Simulation summary

- 2×1-reconstructed Si(001) with rebonded SB steps, otherwise H-terminated, reaction H2Se(g) → SeH* + H* (dissociative adsorption) at two neighbouring rebonded atoms at a step's foot (bare Si and bare Si), slab model with a 4.73 nm² lateral cell: RPBE//r2SCAN+rVV10 (remark: not checked against measurements) energy of adsorption before reaction, with negative values for bound states 0.07 eV, reaction energy relative to the separated reactants -2.55 eV
- pristine α-Al2O3(0001), etch step CH2F2(g) → CH2F (on 1 O) + F (on 1 Al) (CH2F2 breaking its C-F bond), simulation box with 1.37 nm² in-plane area: RPBE//r2SCAN+rVV10 (remark: not checked against measurements) energy change on adsorption of the intact reactant (negative if bound) -0.31 eV, reaction energy from separated reactants to product -1.23 eV
- 4H-SiC(11-20):H, reaction SiH3(g) + H* → SiH4(g) (abstraction by a radical) at a surface Si atom, slab model with a 1.07 nm² lateral cell: ωB97M-V//r2SCAN+rVV10 with a CCSD(T) cluster correction (remark: not checked against measurements) energy of adsorption before reaction, with negative values for bound states -0.20 eV, energy of the separated products relative to the separated reactants -0.04 eV, energy of the adsorbed products relative to the separated reactants, before desorption -0.26 eV, product desorption energy 0.23 eV
- otherwise Cl-covered Ge(001)-2×1, reaction PH3(g) → PH2* + H* (dissociative adsorption) at the two atoms of one dimer (bare Ge and bare Ge), 2.56 nm² cell: rev-vdW-DF2//r2SCAN+rVV10 (remark: not checked against measurements) energy of adsorption before reaction, with negative values for bound states -1.32 eV, reaction energy relative to the separated reactants -1.35 eV
- otherwise H-saturated Si(001)(2×1), reaction SiH3CH3(g) → SiH3* + CH3* (dissociative adsorption) at neighbouring atoms of two dimers in one row (bare Ge and bare Ge), slab model with a 2.36 nm² lateral cell: r2SCAN+rVV10 (remark: not checked against measurements) energy of adsorption before reaction, with negative values for bound states -0.41 eV, reaction energy relative to the separated reactants -1.89 eV
- α-cristobalite SiO2(101) with 4.9 F per nm², etch step (*O)3SiF + Cl(g) → (*O)2SiClF + *O• (Cl• breaking the Si-O back bond, from the Si side), 1.63 nm² cell: rev-vdW-DF2//r2SCAN+rVV10 (remark: not checked against measurements; without the halogen atom's spin-orbit coupling) energy change on adsorption of the intact reactant (negative if bound) -0.22 eV, reaction energy from separated reactants to product 0.95 eV
- bare (001) surface of monoclinic HfO2, etch step Cl2(g) → Cl (on 1 Hf and 1 O) + Cl (on 2 Hf) (Cl2 breaking its Cl-Cl bond), periodic surface cell, 1.06 nm² in area: ωB97M-V//r2SCAN+rVV10 (remark: not checked against measurements; the surface is metastable, as it has a lower form) energy of adsorption before the reaction step (negative if bound) -0.50 eV, reaction energy from the separated reactants to the product -1.87 eV
- hydrogen-passivated silicon (001) 2×1 surface with one buried P atom just under the reaction site, reaction Ge2H6(g) + H* → GeH3* + GeH4(g) (exchange with a surface group; the two bonds swap partners) at a surface Si atom, slab model with a 2.36 nm² lateral cell: rev-vdW-DF2//r2SCAN+rVV10 (remark: not checked against measurements) energy of adsorption before reaction, with negative values for bound states -0.33 eV, energy of the separated products relative to the separated reactants -0.15 eV, energy of the adsorbed products relative to the separated reactants, before desorption -0.37 eV, product desorption energy 0.21 eV
- clean (110) surface of Mo, reaction BCl3 → BCl2* + Cl* (dissociative adsorption), slab model with a 1.12 nm² lateral cell: r2SCAN+rVV10 (remark: not checked against measurements) energy of adsorption before reaction, with negative values for bound states -2.37 eV, reaction energy relative to the separated reactants -3.36 eV, best-site reaction energy, separated reactants to product (best of the sites found) -3.53 eV
- Ir(111), with a quarter layer of O in fcc hollows (2×2), reaction RuCp2 → Ru(C5H5)* + C5H5* (dissociative adsorption), slab model with a 1.02 nm² lateral cell: r2SCAN+rVV10 (remark: not checked against measurements) energy of adsorption before reaction, with negative values for bound states -0.62 eV, reaction energy relative to the separated reactants -0.89 eV, best-site reaction energy, separated reactants to product (best of the sites found) -2.65 eV
- fully strained Si0.75Ge0.25(001)-(2×1) on the Si lattice, H-covered, in-plane strain −1.0%, reaction SiH4(g) + H* → SiH3* + H2(g) (exchange with a surface group; the molecule's Si atom gives one of its own H atoms to the leaving group, and takes the surface's) at a surface Si atom, slab model with a 2.36 nm² lateral cell: ωB97M-V//r2SCAN+rVV10 (remark: not checked against measurements; one random arrangement of the alloy) energy of adsorption before reaction, with negative values for bound states -0.27 eV, energy of the separated products relative to the separated reactants -0.09 eV, energy of the adsorbed products relative to the separated reactants, before desorption -0.13 eV, product desorption energy 0.03 eV
- β-Si3N4(0001) with 6.0 × 10¹⁴ NH2/cm² and 6.0 × 10¹⁴ NH/cm², etch step (*N)2(*NH)Si(OH) + H2O(g) → (*N)2Si(OH)2···*NH2 (H2O adding across the Si-N back bond (to *NH)), simulation box with 1.50 nm² in-plane area: HSE06-D3(BJ)//r2SCAN+rVV10 with a ωB97M-V cluster correction (remark: not checked against measurements) energy change on adsorption of the intact reactant (negative if bound) -0.52 eV, reaction energy from separated reactants to product 1.05 eV
- (110) face of In0.5Ga0.5As with no preadsorbed species, etch step HF(g) → F (on 1 In) + H (on 1 As) (HF splitting its H-F bond, starting over In and As), simulation box with 1.46 nm² in-plane area: HSE06-D3(BJ)//r2SCAN+rVV10 (remark: not checked against measurements; the alloy is an ordered stand-in) energy change on adsorption of the intact reactant (negative if bound) -0.55 eV, reaction energy from separated reactants to product -0.40 eV, energy of the same dissociation (from the separated reactants to its lowest product found, which may be bonded otherwise than in the equation) -0.55 eV
- clean Si(001)-(2×1) with one subsurface Sn atom just below the reaction site, reaction SiH3CH3(g) → SiH2CH3* + H* (dissociative adsorption) at the two atoms of one dimer (bare Si and bare Si), slab model with a 2.36 nm² lateral cell: r2SCAN+rVV10 (remark: not checked against measurements) energy of adsorption before reaction, with negative values for bound states -0.60 eV, reaction energy relative to the separated reactants -2.33 eV
- SrF2(111), ligand transfer F* + Al(CH3)3 → CH3* + AlF(CH3)2, which hands CH3 to a top Sr atom (originally bonded to 7 F), periodic surface cell, 1.29 nm² in area: rev-vdW-DF2//r2SCAN+rVV10 (remark: not checked against measurements) energy of adsorption before the reaction step (negative if bound) -1.47 eV
- clean InP(001) with the (2×4) mixed-dimer reconstruction, reaction H2S(g) → SH* + H* (dissociative adsorption; SH goes to the In atom and H to the P atom) at the two atoms of one dimer (bare In and bare P), slab model with a 2.77 nm² lateral cell: r2SCAN+rVV10 (remark: not checked against measurements) energy of adsorption before reaction, with negative values for bound states -0.52 eV, reaction energy relative to the separated reactants -1.15 eV
- MgCl2(10-14), ligand transfer Cl* + HCOOH → HCOO* + HCl, which hands HCOO to a top Mg atom (originally bonded to 5 Cl), periodic surface cell, 1.56 nm² in area: r2SCAN+rVV10 (remark: not checked against measurements) energy of adsorption before the reaction step (negative if bound) -1.09 eV, ΔE (separated reactants → separated products) 0.00 eV, ΔE from separated reactants to adsorbed products, prior to desorption -0.38 eV, E_des of the gaseous product 0.38 eV, overall reaction energy for the lowest-energy surface structure found, separated reactants to separated products -0.17 eV
- YF3(010), ligand transfer F* + BCl3 → Cl* + BFCl2, which hands Cl to a top Y atom (originally bonded to 8 F), periodic surface cell, 1.66 nm² in area: HSE06-D3(BJ)//r2SCAN+rVV10 (remark: not checked against measurements) energy of adsorption before the reaction step (negative if bound) -0.98 eV, ΔE (separated reactants → separated products) -0.54 eV, ΔE from separated reactants to adsorbed products, prior to desorption -0.86 eV, E_des of the gaseous product 0.32 eV
- LaF3(0001), ligand transfer F* + SiHCl(CH3)2 → Cl* + SiHF(CH3)2, which hands Cl to a top La atom (originally bonded to 9 F), 1.33 nm² cell: rev-vdW-DF2//r2SCAN+rVV10 (remark: not checked against measurements) energy of adsorption before the reaction step (negative if bound) -0.48 eV, ΔE (separated reactants → separated products) -0.38 eV, ΔE from separated reactants to adsorbed products, prior to desorption -0.08 eV
- diamond(111), with one H on each top C atom, reaction C-H* + SiMe3(NMe2) → C-SiMe3* + HNMe2 (ligand exchange on a hydrogen-ended surface), slab model with a 0.88 nm² lateral cell: r2SCAN+rVV10 (remark: not checked against measurements) energy of adsorption before reaction, with negative values for bound states -0.49 eV, energy of the separated products relative to the separated reactants 1.47 eV, energy of the adsorbed products relative to the separated reactants, before desorption 1.10 eV, product desorption energy 0.37 eV
- clean AlN(11-20) surface, reaction H2O(g) → OH* + H* (dissociative adsorption; OH goes to the Al atom and H to the N atom) at two bonded surface atoms (bare Al and bare N), slab model with a 1.07 nm² lateral cell: rev-vdW-DF2//r2SCAN+rVV10 (remark: not checked against measurements) energy of adsorption before reaction, with negative values for bound states -1.82 eV, best-site reaction energy, separated reactants to product (best of the sites found) -2.04 eV